{"compound": "amorphous SiO2 with 4.1 OH per nm²", "system": "tricarbonyl(trimethylenemethane)ruthenium adsorbed on a full inhibitor layer of butyltrihydroxysilane (bound by Si(nBu)(OH)3 + H* → SiC4H11O2* + H2O; 2.8 per nm²), 1.45 nm² cell, gas at 10 Pa", "method": "transition-state theory on rev-vdW-DF2//r2SCAN+rVV10", "remark": "not checked against measurements; one patch of a glass that a learned potential made; the slab has a lower form; with estimated vibrations", "log10 of the equilibrium fractional coverage by the intact molecule at 250 °C, ignoring reactions": -8.8}